DFT results

## tetradymite Bi₂Te₂S
rVV10 results
cell length a: 4.336 Å
lattice parameter c: 30.30 Å
expt.: a = 4.238, c = 29.589 Å (tetradymite)

## epsilon-tantalum nitride in P6̄2m
rVV10 results
DOS within ~0.4 eV of EF: 0.111 states/eV per atom

## tetragonal Y₂NiAl₈ in P4/mmm, neutral Y vacancy, 33-atom cell, chemical potentials of the pure elements
DFT (LDA) results
remark: doubtful: it includes the strain energy of another functional's geometry
energy of formation: 3.01 eV

## orthorhombic Ta₆W₅Ru in Immm, neutral Ru antisite on the W site (site 3 of 3), 24-atom cell, chemical potentials of the pure elements
hybrid DFT (HSE06) results
remark: doubtful: it includes the strain energy of another functional's geometry
energy of formation: -1.37 eV